First-principles data

When Cd3TeS2 (C2) is calculated with r2SCAN, the V/N is 25.0 A^3/atom. We ran HSE06 on CaFeOSe (P21) and found that its formation energy from the elements is -1.93 eV/atom. We ran LDA on Ba2SnPbO6 (C2/m) and found that its formation energy from the elements is -2.42 eV/atom. We ran SCAN0 on CaC2-type barium peroxide and found that its calculated Eg^dir is 4.817 eV. When YTiPdCu (F-43m) is calculated with HSE06 (remark: doubtful: the cell is unstable against strain in DFT), the polycrystalline longitudinal sound velocity is 4.303 km s⁻¹, the transverse acoustic velocity vT in polycrystalline form is 2.066 km s⁻¹ and the θD^el is 259.6 K. We ran r2SCAN on Nb2S3O (Pm) (remark: doubtful: it includes the strain energy of another functional's geometry) and found that its ΔE_mix vs. R3m NbO2 and R3m NbS2 is -3.428 meV atom⁻¹. We ran PBEsol on MgRh2PtB (P4/mmm) and found that its in-plane ρ0 × λ (⊥ c) is 9.863 10⁻¹⁶ Ω m², its (ρλ)_c is 12.66 10⁻¹⁶ Ω m², its VRH Poisson's ratio is 0.298, its polycrystalline longitudinal sound velocity is 5.515 km s⁻¹, its transverse acoustic velocity vT in polycrystalline form is 2.961 km s⁻¹ and its θD^el is 412.2 K. When BeZnTe2 (P-4m2) is calculated with SCAN, the calculated Eg^dir is 2.357 eV. When CsSrCO3F (P-6m2) ((11-20) plane strained biaxially by -0.75%) is calculated with HSE06+BSE, the lowest direct exciton binding energy is 1.920 eV and the real part of the complex refractive index at 589 nm with excitonic effects is 1.665. When WAl5 (R32) is calculated with PET-MAD-S 1.6 (machine-learned potential), the min. optical phonon freq. at Γ (imag. as negative) is 154.8 cm^-1. We ran PBEsol on NbWCuAl3 (R3m) and found that its N(E) within ~0.2 eV of EF is 0.290 states/eV per atom, its isotropic shear modulus μ (Hill approximation) is 125.5 GPa, its aggregate Young's modulus Y (VRH) is 305.5 GPa, its elastic stiffness coefficient c11 is 333.9 GPa, its elastic stiffness coefficient c12 is 91.18 GPa and its elastic stiffness coefficient c13 is 93.71 GPa. We ran HISS on ZrRuPtZn (Pmmm) and found that its V/N is 15.5 A^3/atom. When magnesium molybdate (C2/c) is calculated with PET-OMat-S (machine-learned potential) (remark: without LO-TO splitting), the top zone-centre optical mode is 812 cm^-1. When MgYPd2 (P4/mmm) is calculated with PET-OMat-S (machine-learned potential), the V/N is 19.1 A^3/atom. We ran PET-OMat-S (machine-learned potential) on NaBaAgSnS4 (I-4) (remark: without LO-TO splitting) and found that its top zone-centre optical mode is 330 cm^-1. We ran HSE06 on BaMgAl (I4/mmm) (-2% strain applied along the [110] axis) and found that its min. optical phonon freq. at Γ (imag. as negative) is 68.45 cm^-1.